Simulation summary

Calculations on a Ga atom (bonded to 5 O; 2.98 Å from the defect) at interstitial H (charge -1; as a hydroxyl; nearest metals Zn at 2.5 Å, Ga at 2.6 Å, In at 2.7 Å, Zn at 2.8 Å and Ga at 3.0 Å) in a-InGaZnO₄ (low density, 5.53 g/cc) with LAK on r²SCAN geometries (remark: such values missed their lab check; a learned potential made the glass; the structure isn't a minimum in HSE06; metals trap two of the electrons, and in HSE06 such forms are almost never as stable as charge +1; includes a lasting rearrangement of the glass) yield a ⁷¹Ga QCC (C_Q) of -14.5 MHz.